## AgRhSe2 in R3m
hybrid DFT (HSE06) results
formation energy: -0.48 eV/atom

## TiMoGe in Pmm2
DFT (r2SCAN) results
formation energy: -0.44 eV/atom